Calculated properties

HgZn6O7 (space group R3) | HSE06 | net moment 0.00 μB/atom
Y3Ni8Ge8 (space group I4/mmm) | r2SCAN | net moment 0.00 μB/atom
Ga2Ti3O8 (space group P-3m1) | r2SCAN | net moment 0.00 μB/atom
Be4Si3BC3N (space group P63mc) | r2SCAN | net moment 0.00 μB/atom
Co2HfSi (space group P63/mmc) | r2SCAN | net moment 0.00 μB/atom
LiGaZrSn2Ta2O13 (space group P21) | HSE06 | net moment 0.00 μB/atom
HfGe24Si11O72 (space group P222) | r2SCAN | net moment 0.00 μB/atom
Mg2GeSeBrCl3 (space group P-3m1) | r2SCAN | net moment 0.00 μB/atom